Within r2SCAN, a (10-1)-oriented surface of TaZr5N6 in No. 12 (outermost layer TaZr5N6, subsurface TaZr5N6) is found to have a work function of 2.31 eV. Within r²SCAN+U, a (0001)-oriented surface of chromic sulfate in No. 148 (outermost layer CrO3, subsurface 3 O) is found to have a surface formation energy of 0.74 J/m².